rev-vdW-DF2 run on MoO2F2 on Mo(321) (remark: some starts fell apart, so it may be short-lived) finished: ΔZPE of adsorption = 0 eV, sum of net atomic Bader charges over the adsorbate = -2.27 e, ΔWF on adsorption, 1.11 nm² per adsorbate = 0.22 eV, wavenumber of the stiffest harmonic adsorbate mode = 530 1/cm